DFT results

formula	system	method	remark	surface stress along the 5.08 Å cell edge (tensile positive) [N/m]	surface stress component perpendicular to the 5.08 Å axis (positive in tension) [N/m]	shear surface stress along the 5.08 Å cell edge (absolute value) [N/m]
a free-standing (100) film of 6 cation layers cut from antipolar orthorhombic (Pbca) ZrO2	indexed on a 10.1 × 5.3 × 5.1 Å cell, with 1 × (O replaced by 2 Cl) on each face per 27 Å² cell	r2SCAN+rVV10	not checked against measurements	-4.06	-1.82	1.56